Computed values

monoclinic LaBiSe$_3$ (space group P2$_1$/m, No. 11) by r2SCAN+rVV10 => electrons per atom (filled shells, Se 4p) 4.6, band centre from the valence band top (filled shells, Se 4p) -2.17 eV